First-principles data

amorphous InGaZnO4 (cooled at 270 K/ps), Zn atom (bonded to 4 O; 2.39 Å from the defect) at an O vacancy (charge +2; the missing O was bonded to 1 In, 1 Ga and 1 Zn; nearest metals Ga at 1.7 Å, Zn at 2.4 Å, In at 2.9 Å, Zn at 3.1 Å and In at 3.6 Å) by HSE06 on r2SCAN geometries (remark: such values missed their lab check; a learned potential made the glass; the structure isn't a minimum in HSE06) -> ⁶⁷Zn C_Q 23.7 MHz
initially bare rutile TiO2(110), after replacing 2.6 O per nm² by 2 Cl each, removal of one surface atom as TiCl4(g), 1.15 nm² cell by r2SCAN+rVV10 (remark: not checked against measurements; a rebuilt layer, which a real surface needn't reach; an upper bound; sensitive to the slab's thickness) -> minimum removal energy over the sites sampled, any ligands coming from the surface 4.51 eV
amorphous Al2O3 with 7.2 OH per nm², reaction O-H* + MoO2Cl2 → O-MoO2Cl* + HCl at a full inhibitor layer of methanesulfonic acid (bound by MeSO3H + OH* → CH3SO3* + H2O; 3.6 per nm²), 1.11 nm² cell, gas at 10 Pa by transition-state theory on optB88-vdW//r2SCAN+rVV10 (remark: not checked against measurements; one patch of a glass that a learned potential made; the slab has a lower form; with estimated vibrations) -> log10(k/s⁻¹) from the adsorbed state at 400 °C -1.1
low quartz (SiO2), nearest-neighbor Al_Si–Ge_Si pair, charge -1, C1 symmetry, atom: the defect's Al, with 4 O as neighbours by r²SCAN -> single-atom spring constant k_max along the stiffest direction with all other atoms clamped 34.4 eV/Å², second-largest eigenvalue of the single-atom Hessian (all other atoms frozen) 30.6 eV/Å², self-force constant along the softest principal axis with the rest of the lattice frozen 28.4 eV/Å²
tetragonal P4mm KNbO3(001) ferroelectric capacitor with V(001) electrodes under short-circuit boundary conditions, 17 cation-containing layers, NbO2 facing the electrodes, body-centred cubic V strained into registry with the film, atomically abrupt, monodomain by r2SCAN+rVV10 (remark: not checked against measurements) -> mean bulk cation–anion polar displacement along the out-of-plane direction 0.14 Å
aqueous conversion of [Co(C3H5O3)(H2O)5]⁺ (octahedral, quartet, ligand bound by 1 carboxyl O, protonated at alcohol O) to [Co(C3H5O3)(H2O)3]⁺ (trigonal bipyramidal, quartet, ligand bound by 1 alcohol OH and 1 carboxyl O, protonated at coordinated alcohol O), balanced by liquid water; ligand, in any protonation state: L-lactate by PBE0-D3(BJ)/SMD//B3LYP-D4 with no outer waters (remark: not checked against measurements) -> standard Gibbs free energy change at 25 °C 4.4 kJ/mol
cyclo[C(C(CH)(CH3))CHCHC(CH2)CHCH](ads) on Ru(10-11) by rev-vdW-DF2 -> nearest-neighbour C_ads–Ru_surf distance 2.04 Å, longest intra-adsorbate C-C bond length 1.52 Å
the gas-phase dissociation AlH2(OiPr)⁺ → AlH2 + OiPr⁺ (rearranged) by ωB97M-V//ωB97X-D3(BJ) (remark: not checked against measurements) -> reaction energy for dissociation at 0 K 1.16 eV
HfO2 [P2_1/c], cleavage along the (010) plane, monoclinic baddeleyite phase, a < b < c, β = 100°, cleaved between atomic layers 0.08 Å apart, both surfaces O-terminated by HSE06 on r2SCAN geometries (remark: not checked against measurements; may depend on the slab's thickness; the slab may have begun to change phase, so it may depend on the thickness) -> relaxed W_sep (1×1 cell, total for the two surfaces) 3.09 J m-2
fcc/C40 interface with Ir(111) ∥ NbSi2(0001), stacking listed from the bottom, 3:1 coincidence supercell, up to 0.9% strain, close-packed rows aligned by r²SCAN (remark: this method missed its lab check; an idealized interface) -> Wa for NbSi2 over Ir 5.20 J m-2
gas-phase abstraction Ru(chd)(CO)3 + OH → Ru(cyclo[CH2CHCHCHCHCH])(CO)3 + H2O, chd: 1,3-cyclohexadiene by transition-state theory with Eckart tunneling on ωB97M-V//ωB97X-D3(BJ) (remark: not checked against measurements; overstated, as the saddle lies below the reactants) -> log₁₀[k∞(100 °C)/(cm³ molec⁻¹ s⁻¹)] -12.2, log₁₀[k∞(200 °C)/(cm³ molec⁻¹ s⁻¹)] -12.3, log₁₀[k∞(300 °C)/(cm³ molec⁻¹ s⁻¹)] -12.3, log₁₀[k∞(400 °C)/(cm³ molec⁻¹ s⁻¹)] -12.3
hydroxylated monoclinic ZrO2(-111), with 4.5 bridging OH per nm², HfCl4 adsorbed on a full inhibitor layer of aniline (bound by aniline + OH* → C6H6N* + H2O; 2.3 per nm²), less one molecule per cell,, 1.33 nm² cell by transition-state theory on optB88-vdW//r2SCAN+rVV10 (remark: not checked against measurements; with estimated vibrations) -> Arrhenius desorption activation energy of the intact molecule at 250 °C 2.58 eV, log10 of the rate constant for non-dissociative desorption in s⁻¹ at 150 °C -13.5, log10 of the rate constant for non-dissociative desorption in s⁻¹ at 250 °C -7.6, log10 of the rate constant for non-dissociative desorption in s⁻¹ at 350 °C -3.6